DFT results

r²SCAN predicts that Ag2CdGeS4 in #82 has a volumetric mass density of 4.76 g/cm³, an energy relative to competing phases of -9 meV atom⁻¹ and a cohesive energy Ec of 3.24 eV per atom. In experiments on Ag2CdGeS4 (orthorhombic, Pmn2_1, Pmn21), the density is 4.8334 g/cm³ (X-ray density).